In in the symmetric tilt Σ3(112)/[1-10] GB of fcc Cu, substituting on the most compressed Cu site, one solute atom per 0.63 nm² by r²SCAN (remark: this method missed its lab check) -> segregation energy from a substitutional site in bulk Cu (negative if bound) 0.26 eV